DFT results

Calculations on cubic MoZn3 in Pm-3m with r2SCAN+DMFT at 600 K with a fixed double counting, paramagnetic yield a DMFT gap in the paramagnetic phase of 0.0 eV, a DMFT mass enhancement of 1.10, a DMFT Sommerfeld coefficient C_el/T per formula unit of 2.0 mJ/(mol K²), a largest single-axis instantaneous local moment from dynamical mean-field theory of 1.61 Bohr magnetons and a largest dynamically screened local magnetic moment along a single axis in the paramagnetic phase (DMFT) of 0.05 Bohr magnetons.
Calculations on BaFeRuGe2 in I-4m2 (double counting: fixed, bands: r2scan, kelvin: 600) with r2SCAN+DMFT at 600 K with a fixed double counting, paramagnetic yield a DMFT gap in the paramagnetic phase of 0.0 eV and a largest dynamically screened local magnetic moment along a single axis in the paramagnetic phase (DMFT) of 1.80 Bohr magnetons.